DFT results

hydroxylated w-ZnO(0001) with a bridging OH coverage of 5.6 nm⁻², surface Zn atom (bonded to 4 O; 1.3 Å below the adsorbate-free surface's top heavy atom) beside the adsorbed product of the step OH* + N2H4 → NHNH2* + H2O, surface coverage 0.92 nm⁻²; PBEsol ΔSCF on r²SCAN+rVV10 geometries (remark: the slab has an unscreened polarization field; the slab's own field lowers the top's lines by roughly 0.2 eV against the substrate's; the product may have lower forms); EB(Zn 2p3/2) − EB(substrate Zn 2p3/2) 0.61 eV